First-principles data

r²SCAN predicts that the (111) facet of F2In (No. 15) (terminated by F over F and F, from the bulk band edges) has a VBM depth below vacuum of 5.58 eV.
HSE06 gives the (111) facet of K2MnNaO4 (No. 70) (terminated by O over K and MnO, from the bulk band edges) a VBM depth below vacuum of 5.84 eV.
r²SCAN predicts that the (101) facet of orthorhombic GeSr2 (terminated by SrGe over Sr, from the bulk band edges) has a VBM depth below vacuum of 2.93 eV.
HSE06 predicts that the (111) facet of BiCa2O4 (No. 227) (terminated by 1.5 O (out of 4 O) over Bi, from the bulk band edges) has a VBM depth below vacuum of 5.01 eV.